When NiAs-type NbS [P63/mmc] (started as NiAs type) is calculated with DFT-PBEsol, the bulk resistivity × MFP, basal plane is 7.740 10⁻¹⁶ Ω m² and the c-axis resistivity–mean free path product is 7.660 10⁻¹⁶ Ω m².
When tetragonal SnAlMg2 [I4/mmm, #139] is calculated with DFT (r2SCAN), the bulk resistivity × MFP, basal plane is 8.038 10⁻¹⁶ Ω m² and the c-axis resistivity–mean free path product is 9.854 10⁻¹⁶ Ω m².
We ran DFT-PBEsol on tetragonal Pt2RhTa [P4/mmm, #123] (remark: doubtful) and found that its bulk resistivity × MFP, basal plane is 39.19 10⁻¹⁶ Ω m².
We ran DFT (r2SCAN) on NbZn2 [P6/mmm] and found that its bulk resistivity × MFP, basal plane is 55.17 10⁻¹⁶ Ω m² and its c-axis resistivity–mean free path product is 9.449 10⁻¹⁶ Ω m².
When tetragonal Ni2MgB2 [I4/mmm, #139] is calculated with DFT-PBEsol, the bulk resistivity × MFP, basal plane is 8.067 10⁻¹⁶ Ω m², the c-axis resistivity–mean free path product is 7.321 10⁻¹⁶ Ω m², the VRH Poisson's ratio is 0.298, the polycrystalline longitudinal sound velocity is 7.543 km s⁻¹, the polycrystalline transverse sound velocity is 4.045 km s⁻¹ and the Debye temperature from elastic constants is 630.2 K.
We ran DFT (r2SCAN) on tetragonal Cd2BaSb [P4mm, #99] and found that its bulk resistivity × MFP, basal plane is 27.75 10⁻¹⁶ Ω m² and its c-axis resistivity–mean free path product is 28.04 10⁻¹⁶ Ω m².
We ran DFT (r2SCAN) on tetragonal Ni3Ge [I4/mmm, #139] and found that its bulk resistivity × MFP, basal plane is 11.80 10⁻¹⁶ Ω m² and its c-axis resistivity–mean free path product is 5.557 10⁻¹⁶ Ω m².
We ran DFT-PBEsol on tetragonal CuAu2 [I4/mmm, #139] and found that its bulk resistivity × MFP, basal plane is 8.011 10⁻¹⁶ Ω m² and its c-axis resistivity–mean free path product is 8.698 10⁻¹⁶ Ω m².